Formula & Space group & System & Functional & DOS near E$_{F}$ (about ±0.4 eV) [states/eV per atom] \\
\hline
Nb2V2C3 & R3m & N substituting for C (site 1 of 3), 1 in 12 & optB88-vdW & 0.583 \\